Simulation summary

| Formula | Symmetry | Theory | Result |
|---|---|---|---|
| Sr2Au2BiP | P-6m2, No. 187 | r2SCAN+rVV10 | Fermi-level density of states 0.047 per eV per atom |
| KLiP2O6 | C2/c | DFT-r2SCAN | NN P–O separation 1.48 Å; NN Li–O separation 1.89 Å; NN K–O separation 2.70 Å |